Within PBEsol+U, the (110) surface plane of FeNbSb half-Heusler (8.4 Å thick film) (remark: doubtful: it includes the strain energy of another functional's geometry) is found to have a γ_surf of 2.17 J m-2. Within PBEsol, the (112̄0) surface plane of PdFe (space group No. 166) (5.3 Å thick film) is found to have a γ_surf of 2.01 J m-2. Within PBEsol, the (101̄0) surface plane of hexagonal Pd₂As (17.3 Å thick film) is found to have a γ_surf of 1.00 J m-2. Within MACE-MPA-0 (machine-learned potential), the (112̄0) surface plane of ZrHfN₂ (space group No. 187) (9.5 Å thick film) is found to have a γ_surf of 2.17 J m-2.